Computed values

Mg3PdCo8 in P-4m2
functional: SevenNet-l3i5 (machine-learned potential)
elastic constant C44: 64.20 GPa